Calculated properties

Compound & Space group & Theory & Remark & Energy of mixing from Ba3STeSe and Sr3STeSe in the P2/m structure [meV/atom] \\
\hline
BaSr$_{5}$S$_{2}$Te$_{2}$Se$_{2}$ & Pm & HSE06 & doubtful: it includes the strain energy of another functional's geometry & 9.416 \\